Computed values

Within rev-vdW-DF2, the formation of Ta(NH2)* and HN(CH3)2* from Ta(HN(CH3)2)(NH2)* on the N-terminated (10-11) facet of ε-phase TaN (remark: the barrier may be too low, as DFT didn't follow the whole path) is found to have a TS Ta···N distance (bond cleavage) of 3.39 Å, a magnitude of the TS imaginary frequency with the slab atoms held fixed of 56 cm-1, a q_ads(TS), net Bader charge of 0.72 e and a ΔZPE‡ (forward) of -0.07 eV.